Simulation summary

crystal & space group & theory & result \\
\hline
HfNb₂C₃ & Immm, orthorhombic & r²SCAN & states at the Fermi level per eV per atom of its element (Hf 5d) 0.21; states at the Fermi level per eV per atom of its element (Nb 4d) 0.48; states at the Fermi level per eV per atom of its element (C 2p) 0.16 \\
K₂TlIrBr₆ & R3̄, rhombohedral & r2SCAN+rVV10 shifted to the HSE06 gap & refractive index at 589 nm (across c) 2.19; refractive index at 589 nm (along c) 2.13 \\